First-principles data

At the DFT-HSE06 level, a neutral C vacancy (site 3 of 3) in Zr8C3N5 [Cm] (48-atom cell) shows a density of states within about 0.4 eV of the Fermi level of 0.224 states/eV per atom.
According to r²SCAN+SOC, NiAs-type PtSn [P63/mmc] has a density of states within about 0.4 eV of the Fermi level of 0.323 states/eV per atom.
At the DFT-HSE06 level, InAu [Pm-3m] shows a theoretical band gap of 0.00 eV. As measured, InAu (phase not stated) has a band gap of 0 eV (a metal, no gap).
At the PBEsol+DMFT level, InGaCuO4 [Cm] shows a largest lasting moment of a d shell in the paramagnet of 0.905 μB and a largest instantaneous moment of a d shell of 0.956 μB.